DFT results

the gas-phase protolysis Ru(CH3)Cp(CO)2 + HCl → RuCpCl(CO)2 + CH4 by ωB97M-V//ωB97X-D3(BJ) => Eckart transmission coefficient for the highest-energy transition state at 100 °C 2.4, Eckart transmission coefficient for the highest-energy transition state at 200 °C 1.7, Eckart transmission coefficient for the highest-energy transition state at 300 °C 1.4, Eckart transmission coefficient for the highest-energy transition state at 400 °C 1.3
vapor-phase conversion of MoF6 to Mo((CH3)3CNH)F5 by protonolysis with (CH3)3CNH2 (byproduct HF) by ωB97M-V//ωB97X-D3(BJ) => Eckart transmission coefficient for the highest-energy transition state at 100 °C 1, Eckart transmission coefficient for the highest-energy transition state at 200 °C 1, Eckart transmission coefficient for the highest-energy transition state at 300 °C 1, Eckart transmission coefficient for the highest-energy transition state at 400 °C 1